Calculated properties

r2SCAN+D3(BJ) run on HfZrS2Se2 (C2/m) finished: mean layer spacing = 6.069 Å
LDA run on PbCdOCl2 (P21/c), (010) surface, 12.1 Å film finished: calculated Eg^dir = 3.257 eV
HSE06 run on TaNiAl2, slab model of the (110) surface, around 8 Å in thickness, indices relative to the ordered structure's axes, outermost Al exchanged for Ti finished: work function φ = 4.47 eV
MEAM (force field) run on Pt8Ni (No. 139) (remark: without LO-TO splitting) finished: maximum zone-center phonon frequency (no LO-TO splitting) = 186 1/cm
rVV10 run on TaWSSe3 (Cm), Sc substituting for Ta (next to 1 S and 5 Se), 1 in 4 finished: length of lattice vector a = 26.52 Å, unit-cell parameter b = 3.417 Å, unit cell dimension c = 5.914 Å, average distance from the dopant site to its 6 nearest neighbors = 2.646 Å, atomic volume change ΔΩ/Ω0 = 1.474 %
HISS+SOC run on SrYAuSe3, slab model of the (010) surface, roughly 8 angstroms thick, using the ordered phase's crystallographic axes finished: CBM depth below vacuum = 3.44 eV
HSE06 run on RbWCl6 (No. 166), Ta_W defect, 1 out of 4 (remark: doubtful: the cells may be in different spin or electronic states, so their differences needn't come from the stated change) finished: density of states N(E) averaged over approximately EF ± 0.4 eV = 0.346 states/eV per atom
r2SCAN run on zinc-blende CdTe (F-43m), Si substituting for Te, 6.25% Si finished: length of lattice vector a = 6.519 Å, average distance from the dopant site to its 4 nearest neighbors = 2.560 Å, atomic volume change ΔΩ/Ω0 = -1.803 %